Calculated properties

crystal, space group, system, method, remark, result
monoclinic C₄H₁₀Cl₂N₁₀Zn, C2/c, external pressure of 12 GPa, HISS, doubtful, m_h* (harmonic average over directions) 2.849 mₑ
rhombohedral Sc₃Ga₂Al₂N₇, R3m, "uniaxial ε_[112̄0] = +2.4%, ε_⊥ = 0", HSE06, -, calculated band gap E_g 1.77 eV